First-principles data

According to rev-vdW-DF2, orthorhombic Zr3N4 (remark: not checked against measurements) has an E_f of -1.72 eV per atom.